| Crystal | Case | Theory | Remark | Excess specific resistance relative to the clean boundary [fΩ m²] | AR [fΩ m²] | Mean electron reflection probability [%] | G/A (Landauer) [×10¹⁵ S/m²] |
|---|---|---|---|---|---|---|---|
| S substituting for Si at the Σ9 (221)[1-10] symmetric tilt grain boundary in fluorite CoSi2 | solute coverage 2.36 atoms/nm² | LAK + Landauer transport | the same calculation in r2SCAN missed its lab check on pure metals' clean boundaries; may not be converged | -0.15 | 1.90 | 60.5 | 0.3183 |